First-principles data

We ran r2SCAN+D3(BJ) on a sheet of Cu2VS4 (P-42m) (1 layer) and found that its average DOS within approximately ±0.2 eV of the Fermi level is 0.952 states/eV per atom.